r²SCAN+rVV10 run on amorphous SiO2 with 4.1 OH per nm², reaction O-[C5H13O2Si]* + Hf(NEtMe)4 → O-Hf(NEtMe)3* + [C5H13O2Si]NEtMe (Hf(NEtMe)4 = tetrakis(ethylmethylamido)hafnium) at a full inhibitor layer of trimethoxy(propyl)silane (bound by Si(nPr)(OMe)3 + H* → SiC5H13O2* + CH4O; 2.8 per nm²), less one molecule per cell,, 1.45 nm² cell (remark: not checked against measurements; one patch of a glass that a learned potential made; the slab has a lower form) finished: transition-state energy relative to the separated reactants = 1.10 eV, E(adsorbed products) − E(separated reactants) = 0.54 eV, overall energy change of reaction from isolated reactants to isolated products = -0.46 eV
rev-vdW-DF2 run on BHI* → BI* + H* on Mo(321) (remark: this method missed its lab check; a lower path, on which other bonds change too, may exist; further bonds break past the saddle) finished: Ea from the adsorbed reactant = 0.75 eV
rev-vdW-DF2 run on reaction TiI4(gas) + 4 SiH2I2(gas) ⟶ TiSi2(solid) + 2 SiI2(gas) + 8 HI(gas) (remark: this method missed its lab check, putting depositions too far uphill) finished: reaction energy without zero-point or thermal corrections = 7.57 eV, ΔG at 200 °C with each gas at 1 bar = 4.09 eV, ΔG at 300 °C with each gas at 1 bar = 3.46 eV, ΔG at 400 °C with each gas at 1 bar = 2.82 eV
PBE0-D3(BJ)/SMD//B3LYP-D4 with no outer waters run on complexation reaction [WO2(OH)2(H2O)2] + HF ⇌ [WO2F(OH)(H2O)2] + H2O in aqueous medium (remark: not checked against measurements, and ωB97M-V/SMD's mean absolute error on binding constants is 8.1 log units) finished: decadic logarithm of Keq at 25 °C = 6.7
DFT (r2SCAN) run on BaTiO3 (P4mm), tetragonal perovskite structure, in shear on (010) along [100], other stresses relaxed (remark: in r2SCAN the structure is unstable, or nearly so, even before it's strained) finished: shear-induced dilatation at 21% shear strain = 2.7 %, shear-induced dilatation at 22.8% shear strain = 4.7 %
rev-vdW-DF2//r²SCAN+rVV10 run on CO on C-type (bixbyite) Y2O3(111) after fluorination to 3.1 bridging F per square nanometre, undissociated, 0.52 molecules/nm² (remark: not checked against measurements) finished: adsorption energy (negative if bound) = -0.40 eV
ωB97M-V//ωB97X-D3(BJ) run on gaseous Mn(MeCp)(CO)2, name: dicarbonyl(methylcyclopentadienyl)manganese (remark: not checked against measurements; a ground state's spin is unsure) finished: vertical ionisation energy (VIE) = 6.77 eV, adiabatic electron affinity (EA_a) = 1.17 eV
PBE0-D3(BJ) run on gas-phase reaction InMe3(CO) → InMe3 + CO finished: reactant In-C distance to the leaving group = 2.736 Å, Wiberg-Mayer bond order to the leaving group (total) = 0.29, inverse compliance constant of the breaking bond = 13 N/m, net Bader charge on the leaving group in the reactant = 0.02 e, vertical electronic dissociation energy (unrelaxed fragments) = 23 kJ/mol
CCSD(T)//PBE0-D3(BJ) run on gas-phase reaction MgCp2 → MgCp + Cp (remark: not checked against measurements) finished: BDE at 298 K = 343.6 kJ/mol
hybrid DFT (HSE06) run on monoclinic HfO2 (P21/c), La on Hf's site next to a vacancy of O, on the O site with 3 Hf neighbours at a mean 2.08 Å, net spin 0 μB at charge -1 and 1 μB at charge -2 finished: mass-weighted displacement ΔQ between charge states -1 and -2 = 2.09 amu^½ Å, largest shift in atomic position between the relaxed -1 and -2 charge states = 0.10 Å
r²SCAN-D4//PBE0-D3(BJ) run on gas-phase reaction Zr(MeCp)2Me(OMe) + NH3 → Zr(MeCp)Me(NH2)(OMe) + MeCpH (remark: not checked against measurements; the barrier from the reactants' complex may be much higher) finished: enthalpy of activation, ΔH‡, at T = 298 K for a single step, with separated reactants as the zero of enthalpy = 119.8 kJ/mol
r²SCAN with HSE06 band edges run on 4H-SiC (P63mc), tungsten atom occupying a carbon lattice site (W_{C}), substitutional site 2b, coordination number 4 with Si ligands, mean bond length at the site 1.88 Å finished: zero-phonon line for electron capture in charge state +2 = 1.83 eV, Franck–Condon shift for electron capture at charge +2 = 0.78 eV, average phonon energy ⟨ħω⟩ for electron trapping at a defect of charge +2 = 36 meV, lower bound on the HR factor for electron capture at charge +2 = 21.3, classical electron capture barrier for charge state +2 = 0.36 eV, PL band width W(300 K) for electron capture by the +2 state = 0.51 eV
r²SCAN+rVV10//rev-vdW-DF2 run on COH* → CO* + H* on Ru(10-11) (remark: not checked against measurements) finished: reaction energy at infinite separation of the adsorbed species = -0.64 eV
HISS run on interstitial H in amorphous In-Ga-Zn oxide (In:Ga:Zn = 4:2:3), mean over sites (remark: a learned potential made the glass; not checked against measurements; in r2SCAN it would probably ionise first at some sites) finished: ΔE‡ of the lowest-barrier H hop among metals, defect charge -1 = 0.85 eV
r²SCAN with semicore states run on amorphous InGaZnO4 of low density (5.24 g/cm³), O atom (bonded to 1 In, 1 Ga and 2 Zn at 1.80 to 2.34 Å), defect-free, quenched sample 5 (remark: such values missed their lab check; a learned potential made the glass; the sign means little, as η is near 1) finished: nuclear quadrupole coupling constant C_Q of ¹⁷O = 3.41 MHz
scalar-relativistic MP2 run on neutral Zr atom interacting with a neutral Os atom in vacuum, collision: head-on, energy: CM frame, electronic state: lowest found (remark: not checked against measurements; less sure, as one determinant describes the pair poorly) finished: closest-approach distance at 1000 eV = 0.711 Å
PBEsol (partly with r²SCAN force constants) + T-matrix and Boltzmann transport run on MgO (Fm-3m), bromine atom occupying an oxygen lattice site (Br_{O}), defect charge +1, concentration 1e20 cm⁻³, carrier-phonon scattering not included (remark: the same calculation in r2SCAN missed its lab check on dopants that give free carriers; the defect's scattering is probably a little low) finished: κph at T = 200 K = 54.0 W m⁻¹ K⁻¹, κph at T = 400 K = 29.1 W m⁻¹ K⁻¹, κph at T = 600 K = 19.7 W m⁻¹ K⁻¹
DD-PBE0 on r²SCAN+rVV10 geometries run on periodic stack of TiO2 and GeO2 (001) layers sharing one rutile lattice, 1 and 3 cation planes in turn, stress-free, space group Cmmm (remark: not checked against measurements) finished: calculated bandgap energy = 3.7 eV
hybrid DFT (HSE06) run on alpha-Al2O3, carbon interstitial (C_{i}), total magnetic moment 0 μB for q = 0 and 1 μB for q = -1 (remark: a lower electronic state was found; such values missed their lab check) finished: PL band width W(0 K) for electron capture by the 0 state = 0.72 eV, emission linewidth at 0 K for hole capture by the -1 charge state = 0.75 eV
ωB97M-V//ωB97X-D3(BJ) run on gaseous SiF4(PMe3), name: tetrafluoro(trimethylphosphine)silicon (remark: the ion is at best metastable) finished: Si 3s weight in the excess-electron MO of the fragmented anion = 36 %, Si 3p weight in the excess-electron MO of the fragmented anion = 29 %, F 2p weight in the excess-electron MO of the fragmented anion = 22 %, excess-electron orbital weight outside the occupied shells of the isolated atoms (dissociated anion) = 10 %, RMS orbital radius r_rms of the additional electron in the fragmented negative ion = 1.7 Å
DFT (PBEsol) run on Ni2Al3 (P-3m1), hydrogen displaced off-center from the nickel lattice site (remark: not checked against measurements) finished: formation energy relative to the most stable H site in the extreme Ni-rich limit, where a native defect has zero formation energy = 1.04 eV, formation energy relative to the most stable H site in the extreme Al-rich limit, where a native defect has zero formation energy = 0.12 eV, defect formation energy relative to the lowest-energy H site, with chemical potentials halfway between their extremes = 0.58 eV
HSE06 on r²SCAN geometries run on amorphous mixed oxide of indium, gallium and zinc in the atomic proportions 1:3:2, O atom (neighbours Ga at 1.86 Å (which has 4 O), In at 2.13 Å (4 O), In at 2.24 Å (6 O); 2.14 Å from the defect) at an O vacancy holding one H (charge 0; as H on metal; the missing O was bonded to 1 In, 1 Ga and 2 Zn; nearest metals Ga at 1.6 Å, Zn at 1.9 Å, In at 2.6 Å, Zn at 2.6 Å and Zn at 3.6 Å) (remark: a learned potential made the glass; it may ionize in a larger cell; this form is never the stable one in HSE06) finished: integrated s spin density within the atom's PAW sphere = 0.008 electrons, atomic p spin population (PAW sphere) = 0.091 electrons
binary-encounter-Bethe (BEB) theory on Hartree-Fock orbitals with an ωB97M-V threshold run on gaseous IrF(CO)2, name: dicarbonylfluoroiridium (remark: not checked against measurements; Hartree-Fock's electronic state may differ from DFT's) finished: total electron ionization (EI) cross-section maximum = 10.8 Å², electron energy at the ionization cross section maximum = 96 eV
DFT (r2SCAN) run on polar Pca2₁ HfO2 with cation-site fractions of 6.25% Sc and 6.25% Ta, fully relaxed, single Hf28Sc2Ta2O64 SQS (remark: not checked against measurements) finished: lattice parameter a = 5.239 Å, unit-cell dimension along the b axis = 5.018 Å, unit-cell dimension along the c axis = 5.051 Å
rev-vdW-DF2 run on the reaction cyclo[C(CHCH)CCHCHCH]* + O* → cyclo[C(CCH)CCHCHCH]* + OH* on Ir(211) (remark: not checked against measurements) finished: reaction energy at infinite separation of the adsorbed species = -0.05 eV
optB88-vdW//r²SCAN+rVV10 run on Cu (111), bare, reaction [C6H13S]* + HfCl4 → Cl* + [C6H13S]HfCl3 at a full inhibitor layer of hexanethiol (bound by HexSH → C6H13S* + ½ H2; 6.1 per nm²), less one molecule per cell,, A = 1.48 nm² per cell (remark: not checked against measurements) finished: overall energy change of reaction from isolated reactants to isolated products = 1.39 eV
r²SCAN+rVV10//rev-vdW-DF2 run on CH3I adsorbed on the nitrogen-terminated (10-11) face of epsilon-phase TaN (remark: the same calculation in rev-vdW-DF2 missed its lab check on binding energies) finished: harmonic-oscillator adsorption free energy at 10 Pa, 200 °C = -0.51 eV, harmonic-oscillator adsorption free energy at 10 Pa, 300 °C = -0.28 eV, harmonic-oscillator adsorption free energy at 10 Pa, 400 °C = -0.06 eV
DFT (PBEsol) run on ScPd2Ga (Fm-3m), r2SCAN structure (remark: the lattice has imaginary phonons at 295 K in one or more functionals) finished: average carrier speed at the Fermi level = 6.47 ×10⁵ m/s
DFT (PBEsol) run on C diffusion along the Σ11 (113)[1-10] symmetric tilt grain boundary in fcc Rh (remark: the same calculation in r2SCAN missed its lab check) finished: energy change on segregation from the lowest-energy site in bulk Rh (negative if energetically favourable) = -0.41 eV
PBE0-D3(BJ)//ωB97X-D3(BJ) run on gas-phase dissociation SiCpF3 → SiCpF2 + F (remark: not checked against measurements) finished: bond dissociation energy at 0 K = 6.69 eV
r²SCAN+SOC + Boltzmann transport with a constant mean free path run on MgZr2 (R-3m), r2SCAN structure (remark: the same calculation in r2SCAN missed its lab check; the mean Hall coefficient's sign depends on the scattering that is assumed; so anisotropic that a polycrystal's value can lie far from the mean) finished: low-field Hall coefficient R0 for H ∥ a at T = 295 K = -3.18 ×10⁻¹⁰ m³/C, weak-field ordinary Hall constant at 295 K for a c-axis field (positive if hole-like) = -4.48 ×10⁻¹⁰ m³/C, low-field ordinary Hall constant at 295 K, averaged over field directions (positive if hole-like) = -3.61 ×10⁻¹⁰ m³/C
PBE0-D3(BJ) run on gaseous GaH2(NiPr2) finished: dipole moment = 1.02 D, orbital energy of the HOMO = -6.24 eV, calculated frontier orbital energy gap = 5.40 eV, ZPVE = 548.0 kJ/mol, absolute entropy at 298 K (standard state) = 432 J/(mol K), harmonic frequency of the strongest IR band = 2002 1/cm